DFT results

compound	space group	theory	heat of formation [eV per atom]
ZnAlSbTe	Pmn21, no. 31	r2SCAN	-0.41
YIr3P	I4mm, no. 107	r2SCAN	-0.88
TaV2C	Cmcm	r2SCAN	-0.42
KMgP	P4/nmm	HSE06	-0.74
LaPt2Si2	P4/nmm, no. 129	r2SCAN	-1.19
TiWNi6	Pmm2, no. 25	r2SCAN	-0.25
Co13Ga3	Amm2	r2SCAN	-0.02
Ag2SiS3	Cc, no. 9	r2SCAN	-0.46